| formula | space group | case | functional | remark | result |
|---|---|---|---|---|---|
| Zr-In-Al compound Zr$_3$In$_2$Al | P4/mmm, No. 123 | - | TASK | - | density of electronic states g(E) within roughly 0.4 eV on either side of the Fermi level 0.545 states/eV per atom |
| K2NiF4-type Sr$_2$RuO$_4$ | - | bismuth incorporated on the ruthenium sublattice (BiRu), 1 out of 5 | DFT-HSE06 | doubtful: the cell isn't fully relaxed | density of electronic states g(E) within roughly 0.4 eV on either side of the Fermi level 0.151 states/eV per atom |
| Ga$_5$Al$_2$As$_5$Sb$_2$ | Cm, No. 8 | neutral antimony vacancy (VSb) (next to 4 Ga), supercell size: 42 atoms | DFT-HSE06 | - | calculated HOMO-LUMO energy gap ΔE$_{HL}$ 0.000 eV; maximum atom-resolved spin moment 0.102 μB |
| Zn$_6$S$_2$Se$_3$Te | P$\bar{4}$m2, No. 115 | - | MS-B86bl | - | calculated widest gap in the density of states around E$_F$ 1.333 eV; calculated HOMO-LUMO energy gap ΔE$_{HL}$ 1.333 eV |
| ordered Zr$_{0.5}$Ti$_{0.5}$GeO$_4$ | Cm, No. 8 | neutral interstitial hydrogen (H$_\text{i}$), supercell size: 36 atoms | DFT-HSE06 | - | max. displacement of host atoms 0.248 angstrom |
| ordered Mg$_{0.25}$Zn$_{0.75}$S$_{0.5}$Se$_{0.5}$ | R3m, No. 160 | neutral zinc self-interstitial (Zn$_\text{i}$), supercell size: 32 atoms | DFT-HSE06 | - | calculated widest gap in the density of states around E$_F$ 1.074 eV; calculated HOMO-LUMO energy gap ΔE$_{HL}$ 0.594 eV |
| WRhPt | I4mm | (100) surface, 4.1 Å film | DFT-r2SCAN | - | density of electronic states g(E) within roughly 0.2 eV on either side of the Fermi level 0.846 states/eV per atom |
| ordered SnS$_{0.5}$Se$_{1.5}$ | Pmn2$_1$, No. 31 | 2D sheet, 2 monolayers | r2SCAN+D3(BJ) | doubtful | VBM depth below vacuum 6.2 eV |
| titanium selenide Ti$_3$Se$_4$ | P6$_3$/m, No. 176 | zirconium incorporated on the titanium sublattice (ZrTi), 1 out of 12 | PET-MAD-S 1.6 (machine-learned potential) | - | ΔE$_{sub}$ -0.4 eV |
| WMoRhAl5 | P4/mmm | Zn substituting for Al (next to 6 Al, 2 Mo, 2 Rh and 2 W), 1 in 20 | r2SCAN-L | - | density of electronic states g(E) within roughly 0.4 eV on either side of the Fermi level 0.647 states/eV per atom |
| SrCa4O5 | C2/m | (010) surface, 6.8 Å film | DFT-r2SCAN | - | calculated smallest direct gap 2.603 eV |
| NiAs-type TiS | - | bromine incorporated on the sulfur sublattice (BrS), 1 out of 18 | DFT-PBEsol | - | density of electronic states g(E) within roughly 0.4 eV on either side of the Fermi level 0.575 states/eV per atom |
| V2TiMoO8 | Cmm2 | S substituting for O (site 3 of 4), 1 in 16 | DFT-HSE06 | - | density of electronic states g(E) within roughly 0.4 eV on either side of the Fermi level 0.019 states/eV per atom; total magnetization of the cell 8 μB; maximum atom-resolved spin moment 1.621 μB |
| Ga$_3$Al$_4$P$_4$As$_3$ | R3m, No. 160 | neutral arsenic on the gallium site (AsGa) (site 1 of 3), relative to the pure elements, supercell of 42 atoms | DFT-HSE06 | doubtful: it includes the strain energy of another functional's geometry | E$_f$ 2.7 eV |
| hafnium titanium antimonide HfTi$_2$Sb | P2$_1$/m, No. 11 | - | rMS-RPBEl | - | density of electronic states g(E) within roughly 0.4 eV on either side of the Fermi level 0.787 states/eV per atom |
| Tl$_2$Cu$_2$GeTe$_4$ | Fmm2, No. 42 | - | DFT-r2SCAN | doubtful: the gap is so narrow that the bands may be crossed or inverted | calculated bandgap energy 0.1 eV |